We ran HSE on rhombohedral Al5AsIn2P6 in R3m ((11-20) biaxial strain, ε = +1.5%) and found that its calculated bandgap is 1.88 eV.
When tetragonal Al5CuTi4 in P4/mmm is calculated with r²SCAN, the V/N is 15.4 A^3/atom.
We ran WC on tetragonal Au2CuGa in P4/mmm and found that its electronic density of states near the Fermi level (within about 0.2 eV) is 0.274 states/eV per atom and its avg. Fermi velocity vF is 11.13 10⁵ m/s.
We ran r²SCAN on orthorhombic Au3In2Pd3 in Pmmm (-0.5% uniaxial deformation along [001]) (remark: doubtful: the k-mesh, or the interpolation on it, may be too coarse) and found that its electronic density of states near the Fermi level (within about 0.2 eV) is 0.360 states/eV per atom.